Computed values

Task: estimate the HSE06+D3 result for C5FeO5 (space group C2/c, no. 15).
Answer: theoretical smallest direct gap 4.936 eV

Task: estimate the HSE06 hybrid DFT result for MgBeCd4S6 (space group Cm).
Answer: theoretical smallest direct gap 2.927 eV and hole conductivity effective mass (directional harmonic mean) 0.547 m_0

Task: estimate the r2SCAN meta-GGA result for CdHg3MgSe5 (space group Imm2, no. 44).
Answer: theoretical smallest direct gap 0.282 eV

Q: What does HISS+SOC give for BaSrZr2O6 (space group R3m, no. 160) (P = 20 GPa) (remark: doubtful: the cell's symmetry or starting geometry may have kept it from a lower structure)?
A: The theoretical smallest direct gap is 5.871 eV.

Q: What does PBEsol+D3 give for InAl3PAs3 (space group Pmm2, no. 25) (under uniaxial strain of -2.4% in the [001] direction, other dimensions fixed)?
A: The theoretical smallest direct gap is 1.191 eV.

Q: What does GGA-PBEsol give for LiAgAl2Se4 (space group I-4) (on the lattice of LiAgGa2Se4)?
A: The theoretical smallest direct gap is 1.992 eV.

Task: estimate the HSE06 hybrid DFT result for Sn2Mg2SSe3 (space group P3m1, no. 156) (cell parameters taken from Pb2Mg2SSe3).
Answer: theoretical smallest direct gap 1.913 eV

Q: What does GLLB-SC give for CsNaBi2Ti4O12 (space group Amm2) (-1% biaxial strain in the (001) plane)?
A: The theoretical smallest direct gap is 4.799 eV.